Computed values

| Compound | Space group | Method | Remark | Cell volume per atom [A^3/atom] |
|---|---|---|---|---|
| MnAu2 intermetallic | I4/mmm, #139 | DFT-HSE06 | - | 17 |
| InB3P3As | P3m1, #156 | PET-MAD-S 1.6 (machine-learned potential) | - | 16 |
| magnesium cadmium oxide (Mg5CdO6) | Amm2, #38 | DFT-PBEsol | - | 12 |
| W3RuCN | C2, #5 | DFT-PBEsol | doubtful: it relaxed to a cell whose proportions differ from the given one's by over 8% | 12 |